r²SCAN+rVV10 gives Ti2WO7 (P-1) (spin polarization neglected) a density of 6.00 g/cm³ and a cohesive energy of 6.76 eV/atom.
r²SCAN+rVV10 predicts that Li3CaCuTe3 (I-4m2) has a density of 4.60 g/cm³, an energy above competing phases of 48 meV/atom and a cohesive energy of 3.45 eV/atom.
r2SCAN meta-GGA gives Sr3Ti4Si16N28 (P-43m) a density of 3.90 g/cm³, an energy above competing phases of 111 meV/atom, a cohesive energy of 5.88 eV/atom and a states at Fermi level of 0.14 per eV per atom.
r²SCAN+rVV10 predicts that CuCo2Se3 (Cmcm) has a density of 6.40 g/cm³, an energy above competing phases of 220 meV/atom, a cohesive energy of 3.81 eV/atom and a states at Fermi level of 0.56 per eV per atom.
r2SCAN meta-GGA predicts that CoMnO2(BO3) (P2_1/c) has a density of 5.08 g/cm³, an energy above competing phases of 44 meV/atom and a cohesive energy of 5.46 eV/atom.
r²SCAN+U predicts that SrNi3O6 (C2/m) has a density of 4.95 g/cm³ and an energy above competing phases of 31 meV/atom.
r2SCAN meta-GGA predicts that ScRhSn2 (Pbam) (no spin) has a density of 7.97 g/cm³, a cohesive energy of 4.65 eV/atom and a states at Fermi level of 0.344 per eV per atom.
r2SCAN meta-GGA gives CaIn2O4 (Cmcm) (spin polarization neglected) a density of 6.26 g/cm³ and a cohesive energy of 4.86 eV/atom.
r2SCAN meta-GGA gives Ti3OsIr (I4mm) (spin polarization neglected) a density of 11.66 g/cm³, a cohesive energy of 6.63 eV/atom and a states at Fermi level of 0.33 per eV per atom.
r²SCAN+U gives Cu7V2O6 (P-3) a density of 6.73 g/cm³ and a states at Fermi level of 0.156 per eV per atom.
r²SCAN+rVV10 predicts that ZnGaSnSb3 (R3m) has a density of 6.04 g/cm³, an energy above competing phases of 134 meV/atom, a cohesive energy of 2.75 eV/atom and a states at Fermi level of 0.44 per eV per atom.
r2SCAN meta-GGA predicts that Y5Si2 (P2_1/m) has a density of 4.21 g/cm³, an energy above competing phases of 171 meV/atom, a cohesive energy of 4.70 eV/atom and a states at Fermi level of 0.72 per eV per atom.
r2SCAN meta-GGA predicts that Lu4V4GeSi3 (Amm2) has a density of 8.20 g/cm³, an energy above competing phases of 89 meV/atom, a cohesive energy of 5.08 eV/atom and a states at Fermi level of 0.75 per eV per atom.
r²SCAN+rVV10 predicts that Ti3NbP5 (P2_1/m) has a density of 4.62 g/cm³, an energy above competing phases of 86 meV/atom, a cohesive energy of 5.43 eV/atom and a states at Fermi level of 0.54 per eV per atom.
r2SCAN meta-GGA predicts that Ba2MoN2 (P6_3/m) has a density of 5.71 g/cm³, an energy above competing phases of 131 meV/atom, a cohesive energy of 4.59 eV/atom and a states at Fermi level of 0.39 per eV per atom.
r2SCAN meta-GGA gives Sr3MgGeP4 (Pnma) a density of 3.54 g/cm³, an energy above competing phases of 47 meV/atom, a cohesive energy of 3.75 eV/atom and a states at Fermi level of 0.09 per eV per atom.
r2SCAN meta-GGA gives Ca3CSe (P6_3mc) a density of 2.50 g/cm³, an energy above competing phases of 56 meV/atom, a cohesive energy of 4.25 eV/atom and a states at Fermi level of 0.48 per eV per atom.
r2SCAN meta-GGA gives LiPaUO6 (P321) a density of 7.99 g/cm³, an energy above competing phases of 29 meV/atom and a cohesive energy of 6.71 eV/atom.
r2SCAN meta-GGA gives V3Mn4Ga (P4/mmm) a density of 6.80 g/cm³, an energy above competing phases of -6 meV/atom, a cohesive energy of 3.99 eV/atom and a states at Fermi level of 0.36 per eV per atom.
r²SCAN+rVV10 predicts that ZnTe (R-3) has a density of 4.70 g/cm³, an energy above competing phases of 284 meV/atom and a cohesive energy of 2.34 eV/atom. Measurements on ZnTe (F-43m) find a cohesive energy of 2.28 eV per atom (printed per chemical bond, four bonds per atom pair). Measurements on ZnTe (zincblende, F-43m) find a density of 5.65 g/cm³ (300 K).
r2SCAN meta-GGA gives CsAuCd2 (R3m) a density of 6.66 g/cm³, an energy above competing phases of -7 meV/atom, a cohesive energy of 1.79 eV/atom and a states at Fermi level of 0.40 per eV per atom.
r²SCAN+rVV10 predicts that Sn3MoO6 (P-1) has a density of 6.26 g/cm³, an energy above competing phases of 59 meV/atom and a cohesive energy of 5.11 eV/atom.
r²SCAN+rVV10 predicts that PtSnS2 (P1) has a density of 7.94 g/cm³, an energy above competing phases of 81 meV/atom and a cohesive energy of 4.45 eV/atom.
r²SCAN+rVV10 gives SnIr2O6 (Pnnm) a density of 9.98 g/cm³, an energy above competing phases of 57 meV/atom, a cohesive energy of 5.22 eV/atom and a states at Fermi level of 0.35 per eV per atom.
DFT (PBEsol) predicts that Ti5VCrBi (R3m) has a density of 7.12 g/cm³, an energy above competing phases of 152 meV/atom and a states at Fermi level of 1.21 per eV per atom.
r2SCAN meta-GGA predicts that ordered In0.5Ga0.5O (P2_1/m) has a density of 6.41 g/cm³, an energy above competing phases of 29 meV/atom, a cohesive energy of 4.39 eV/atom and a states at Fermi level of 0.09 per eV per atom.
r²SCAN+U+rVV10 predicts that V2MoO7 (Fmmm) has a density of 4.21 g/cm³ and an energy above competing phases of 45 meV/atom.
r2SCAN meta-GGA predicts that TiCr3B8 (R3m) (spin polarization neglected) has a density of 5.11 g/cm³, a cohesive energy of 5.88 eV/atom and a states at Fermi level of 0.365 per eV per atom.
r2SCAN meta-GGA predicts that BeAlAsTe (R3m) has a density of 4.33 g/cm³, an energy above competing phases of 18 meV/atom and a cohesive energy of 3.66 eV/atom.
r²SCAN+U predicts that LiCr2NbVO8 (Cc) has a density of 4.31 g/cm³ and an energy above competing phases of 119 meV/atom.
r²SCAN+U predicts that SrMn(CO3)2 (R-3c) has a density of 3.58 g/cm³ and an energy above competing phases of 21 meV/atom.
r2SCAN meta-GGA gives HfNb2O5 (P-1) a density of 6.57 g/cm³, an energy above competing phases of 86 meV/atom and a cohesive energy of 7.14 eV/atom.